[PBEsol] orthorhombic Au2 Sb1 Sn1 in Pmc21: a-axis length = 3.900 Å, lattice parameter b = 4.125 Å, c-axis length = 10.82 Å, mass per unit volume = 12.10 g cm⁻³, avg. NN distance rNN = 2.808 Å
[r2SCAN] rhombohedral Co1 Fe1 Ni3 in R3m, P = 4 GPa: a-axis length = 2.461 Å, c-axis length = 30.37 Å, mass per unit volume = 9.095 g cm⁻³, avg. NN distance rNN = 2.457 Å, minimum first-shell coordination distance d_min of Ni = 2.450 Å, d_max from Ni to its first coordination shell = 2.493 Å